PBE0-D3(BJ)/SMD//B3LYP-D4 run on NH₃-assisted oxidation by H₂O₂ in water of the Ge-Si bond in a GeH₂(SiH₃)-SiH₃ cluster representing SiGe, 3 additional explicit water molecules, 1 M preassociated etchant, stepwise oxidation (remark: this method missed its lab check; the vibrations don't confirm a saddle; ωB97M-V's barriers for Ge and SiGe are far above those from measured etch rates) finished: Gibbs energy barrier at 25 °C (largest rise from the reactants or any minimum reached first) = 85.0 kJ/mol, log10 of the Eyring rate per bond in s⁻¹ (25 °C, 1 mol/L of preassociated etchant) = -2.1
r2SCAN-D4/SMD//B3LYP-D4 run on H₃PO₄-promoted Si–N hydrolysis of the silicon nitride model cluster Si(NHSiH₃)(NH₂)₂-NH₂ in water, with 3 extra explicit water molecules and 1 M etchant, via an associative route other than the lowest route identified (remark: this method missed its lab check; ωB97M-V's Si-N barriers are far below those from measured etch rates) finished: Gibbs energy barrier at 25 °C (largest rise from the reactants or any minimum reached first) = 30.0 kJ/mol
LC-ωPBE-D3(BJ)/SMD//B3LYP-D4 run on the aqueous cleavage of the Hf-O bond of Hf(OH)3-OSi(OH)3 (a cluster model of a silicate of Hf) by HF, 3 further explicit waters, etchant at 1 mol/L, an alternative to the lowest path found, a path on which the metal first binds the new group (remark: this method missed its lab check; the metal has fewer neighbors than in many solids, so may react far more easily than its film; the metal may hold too few waters; ωB97M-V's barriers on metals are below measured ones; forms with a further bridge, which can be much lower, were left out) finished: Gibbs energy barrier at 25 °C (largest rise from the reactants or any minimum reached first) = 61.5 kJ/mol
PBE0-D3(BJ)/SMD//B3LYP-D4 run on aqueous-phase B–O hydrolysis of the borosilicate glass model BF₂–OSi(OH)₃ with H₃O⁺ as the acid, explicit solvation by 3 further H2O, 1 mol dm⁻³ etchant, by an associative mechanism (remark: this method missed its lab check; rough, as its top isn't a saddle; a lower path may exist; probably too high, as the hydronium must stay beside the bond) finished: Gibbs energy barrier at 25 °C (largest rise from the reactants or any minimum reached first) = 43.5 kJ/mol, log10 of the Eyring rate per bond in s⁻¹ (25 °C, 1 mol/L of etchant) = 5.2
LC-ωPBE-D3(BJ)/SMD//B3LYP-D4 run on aqueous cleavage of the Sb-O bond of Sb(OH)2-OSb(OH)2 (a cluster model of the native oxide of a III-V compound of Sb) by water, neat H₂O, associative path, 3 added explicit H₂O (remark: this method missed its lab check) finished: Gibbs energy barrier at 25 °C (largest rise from the reactants or any minimum reached first) = 72.8 kJ/mol, log10 of the Eyring rate per bond in s⁻¹ (25 °C, in pure water) = 0.0
ωB97M-V/SMD//B3LYP-D4 run on aqueous cleavage of the Si-N bond of Si(OH)2-NH in the ring Si(OH)2NH(SiH2NH)2 (a cluster model of silicon nitride) by HF with H3O⁺, associative reaction path, 1 M etchant as a preformed complex, 3 added explicit waters (remark: this method missed its lab check; ωB97M-V's Si-N barriers are far below those from measured etch rates) finished: Gibbs energy barrier at 25 °C (largest rise from the reactants or any minimum reached first) = 21.1 kJ/mol, log10 of the Eyring rate per bond in s⁻¹ (25 °C, 1 mol/L of preassociated etchant) = 9.1
DLPNO-CCSD(T)/CBS//B3LYP-D4 plus ωB97M-V/SMD solvation run on the aqueous cleavage of the Si-Br bond of SiH2(SiH3)-Br (a cluster model of silicon after a halogen's etch) by HF, 3 further explicit waters, etchant at 1 mol/L, associative path (remark: this method missed its lab check; rough, as its top isn't a saddle) finished: Gibbs energy barrier at 25 °C (largest rise from the reactants or any minimum reached first) = 39.1 kJ/mol, log10 of the Eyring rate per bond in s⁻¹ (25 °C, 1 mol/L of etchant) = 5.9
LC-ωPBE-D3(BJ)/SMD//B3LYP-D4 run on aqueous cleavage of the Si-O bond of Si(OH)-O at a corner of the prism Si6O9, on the edge between its two triangles, whose other corners bear H (a cluster model of SiO2) by HF with H3O⁺, associative reaction path, 1 M etchant as a preformed complex, 3 added explicit waters (remark: this method missed its lab check) finished: Gibbs energy barrier at 25 °C (largest rise from the reactants or any minimum reached first) = 70.9 kJ/mol, log10 of the Eyring rate per bond in s⁻¹ (25 °C, 1 mol/L of preassociated etchant) = 0.4
ωB97M-V/SMD//B3LYP-D4 run on the aqueous cleavage of the Ge-H bond of GeH(SiH3)(OH)-H (a cluster model of SiGe) by F⁻, 3 further explicit waters, etchant at 1 mol/L, an alternative to the lowest path found, associative path (remark: this method missed its lab check; rough, as a constrained structure stands in for a saddle; ωB97M-V's barriers for Ge and SiGe are far above those from measured etch rates) finished: Gibbs energy barrier at 25 °C (largest rise from the reactants or any minimum reached first) = 149.2 kJ/mol
PBE0-D3(BJ)/SMD//B3LYP-D4 run on the aqueous cleavage of the Si-N bond of Si(NH2)3-N(SiH3)2 (a cluster model of silicon nitride) by water (helped by H3PO4), 3 further explicit waters, etchant at 1 mol/L, an alternative to the lowest path found, associative path (remark: this method missed its lab check; ωB97M-V's Si-N barriers are far below those from measured etch rates) finished: Gibbs energy barrier at 25 °C (largest rise from the reactants or any minimum reached first) = 91.8 kJ/mol
DLPNO-CCSD(T)/CBS//B3LYP-D4 plus ωB97M-V/SMD solvation run on aqueous oxidation of the Si-C bond of SiF3-CH3 (a cluster model of a low-k organosilicate) by H2O2 with F⁻, 3 additional explicit water molecules, 1 M preassociated etchant, stepwise oxidation (remark: this method missed its lab check) finished: Gibbs energy barrier at 25 °C (largest rise from the reactants or any minimum reached first, even off the path) = 143.3 kJ/mol, log10 of the Eyring rate per bond in s⁻¹ (25 °C, 1 mol/L of preassociated etchant) = -12.3
ωB97M-V/SMD//B3LYP-D4 run on the aqueous oxidation of the Si-Ge bond of Si(OSiH3)2(GeH3)-GeH3 (a cluster model of SiGe under its native oxide) by peracetic acid, 3 further explicit waters, etchant at 1 mol/L, multistep oxidation (remark: this method missed its lab check; ωB97M-V's barriers for Ge and SiGe are far above those from measured etch rates) finished: Gibbs energy barrier at 25 °C (largest rise from the reactants or any minimum reached first) = 79.4 kJ/mol, log10 of the Eyring rate per bond in s⁻¹ (25 °C, 1 mol/L of etchant) = -1.1, log10 of the second-order Eyring rate constant per bond in L mol⁻¹ s⁻¹ (25 °C, dilute limit) = -1.1
ωB97M-V/C-PCM//B3LYP-D4 run on aqueous reaction Si(OSiH₃)₂(NH₂)-OSiH₃ + H₃O⁺ (acid hydrolysis of the Si-O bond, silicon oxynitride cluster model), explicit solvation by 3 further H2O, 1 mol dm⁻³ etchant, by an associative mechanism (remark: this method missed its lab check) finished: Gibbs energy barrier at 25 °C (largest rise from the reactants or any minimum reached first) = 22.5 kJ/mol, log10 of the Eyring rate per bond in s⁻¹ (25 °C, 1 mol/L of etchant) = 8.9
LC-ωPBE-D3(BJ)/SMD//B3LYP-D4 run on wet-etch step in which aqueous H₂F₃⁻ breaks the Si-O bond of the SiO₂ cluster model Si(OH)₃-OSi(OH)₃, explicit solvation by 3 further H2O, 1 mol dm⁻³ etchant, by an associative mechanism (remark: this method missed its lab check) finished: Gibbs energy barrier at 25 °C (largest rise from the reactants or any minimum reached first) = 40.0 kJ/mol, log10 of the Eyring rate per bond in s⁻¹ (25 °C, 1 mol/L of etchant) = 5.8
PBE0-D3(BJ)/SMD//B3LYP-D4 run on breaking of the W–O bond in the WO₃ model compound WO₂(OH)-OWO₂OH by ethanoic acid under aqueous conditions, microsolvated by 3 extra waters, 1 mol/L etchant, metal binds the entering ligand first (remark: this method missed its lab check; rough, as its top isn't a saddle; the metal has fewer neighbors than in many solids, so may react far more easily than its film; the metal may hold too few waters; ωB97M-V's barriers on metals are below measured ones; forms with a further bridge, which can be much lower, were left out) finished: Gibbs energy barrier at 25 °C (largest rise from the reactants or any minimum reached first) = 50.5 kJ/mol, log10 of the Eyring rate per bond in s⁻¹ (25 °C, 1 mol/L of etchant) = 3.9
PBE0-D3(BJ)/SMD//B3LYP-D4 run on Si–Si oxidation by HO₂⁻(aq) in silicon modeled as the Si(OH)₂F-SiH₃ cluster, stepwise oxidative pathway, 1 M etchant, 3 added explicit waters (remark: this method missed its lab check) finished: Gibbs energy barrier at 25 °C (largest rise from the reactants or any minimum reached first) = 32.3 kJ/mol, log10 of the Eyring rate per bond in s⁻¹ (25 °C, 1 mol/L of etchant) = 7.1
DLPNO-CCSD(T)/CBS//B3LYP-D4 plus ωB97M-V/SMD solvation run on reaction Si(SiH₃)₂(OH)-SiH₃ + HF₂⁻ (Si-Si cleavage, aqueous, Si cluster model), no further explicit waters, etchant at 1 mol/L, associative path (remark: this method missed its lab check; with so few waters the separated reactants lie too high, so the etchant seems too reactive) finished: Gibbs energy barrier at 25 °C (largest rise from the reactants or any minimum reached first) = 63.6 kJ/mol, log10 of the Eyring rate per bond in s⁻¹ (25 °C, 1 mol/L of etchant) = 1.6
ωB97M-V/SMD//B3LYP-D4 run on the aqueous oxidation of the Ge-Si bond of Ge(SiH3)2F-SiH3 (a cluster model of SiGe) by H2O2, 3 further explicit waters, etchant at 1 mol/L, an alternative to the lowest path found, multistep oxidation (remark: this method missed its lab check; ωB97M-V's barriers for Ge and SiGe are far above those from measured etch rates) finished: Gibbs energy barrier at 25 °C (largest rise from the reactants or any minimum reached first) = 108.9 kJ/mol
r2SCAN-D4/SMD//B3LYP-D4 run on reaction Si(OH)₂F-SiH₃ + HF₂⁻ (Si-Si cleavage, aqueous, Si cluster model), explicit solvation by 3 further H2O, 1 mol dm⁻³ etchant, by an associative mechanism (remark: this method missed its lab check) finished: Gibbs energy barrier at 25 °C (largest rise from the reactants or any minimum reached first) = 60.1 kJ/mol, log10 of the Eyring rate per bond in s⁻¹ (25 °C, 1 mol/L of etchant) = 2.3
LC-ωPBE-D3(BJ)/SMD//B3LYP-D4 run on aqueous cleavage of the Sn-O bond of Sn(OH)3-OSi(OH)3 (a cluster model of a silicate of Sn) by acid hydrolysis with H3O⁺, 3 additional explicit water molecules, 1 M etchant, hydrolysis (remark: this method missed its lab check; the metal has fewer neighbors than in many solids, so may react far more easily than its film; the metal may hold too few waters; ωB97M-V's barriers on metals are below measured ones; forms with a further bridge, which can be much lower, were left out) finished: Gibbs energy barrier at 25 °C (largest rise from the reactants or any minimum reached first) = 44.6 kJ/mol, log10 of the Eyring rate per bond in s⁻¹ (25 °C, 1 mol/L of etchant) = 5.0
r2SCAN-D4/SMD//B3LYP-D4 run on the aqueous cleavage of the Ge-O bond of Ge(OH)F2-OGe(OH)3 (a cluster model of GeO2) by HF2⁻, 3 further explicit waters, etchant at 1 mol/L, associative path (remark: this method missed its lab check) finished: Gibbs energy barrier at 25 °C (largest rise from the reactants or any minimum reached first, even off the path) = 40.9 kJ/mol, log10 of the Eyring rate per bond in s⁻¹ (25 °C, 1 mol/L of etchant) = 5.6
PBE0-D3(BJ)/SMD//B3LYP-D4 run on Si-Si bond cleavage in Si(SiH₃)₂F-SiH₃ (a cluster model of silicon) by HF in aqueous solution, explicit solvation by 3 further H2O, 1 mol dm⁻³ etchant, by an associative mechanism (remark: this method missed its lab check; the vibrations don't confirm a saddle) finished: Gibbs energy barrier at 25 °C (largest rise from the reactants or any minimum reached first) = 95.5 kJ/mol, log10 of the Eyring rate per bond in s⁻¹ (25 °C, 1 mol/L of etchant) = -3.9
PBE0-D3(BJ)/SMD//B3LYP-D4 run on aqueous cleavage of the Si-O bond of Si(CH3)3-OSiH3 (a cluster model of a low-k organosilicate) by water (helped by acetic acid), 3 additional explicit water molecules, 1 M etchant, direct pathway without adduct formation (remark: this method missed its lab check) finished: Gibbs energy barrier at 25 °C (largest rise from the reactants or any minimum reached first) = 104.4 kJ/mol, log10 of the Eyring rate per bond in s⁻¹ (25 °C, 1 mol/L of etchant) = -5.5
ωB97M-V/C-PCM//B3LYP-D4 run on aqueous-phase Si–O hydrolysis of the borosilicate glass model SiF₃–OB(OH)₂ with H₃O⁺ as the acid, explicit solvation by 3 further H2O, 1 mol dm⁻³ etchant, by an associative mechanism (remark: this method missed its lab check; a lower path may exist; probably too high, as the hydronium must stay beside the bond) finished: Gibbs energy barrier at 25 °C (largest rise from the reactants or any minimum reached first) = 80.5 kJ/mol, log10 of the Eyring rate per bond in s⁻¹ (25 °C, 1 mol/L of etchant) = -1.3